Simulation summary

[DFT (PBE)] GeSiCSn (space group P3m1), B at the C position, 11.1% B-doped, at a (0001) biaxial strain of -3% (ordered structure's axes): electronic density of states near the Fermi level (within about 0.4 eV) = 0.090 states/eV per atom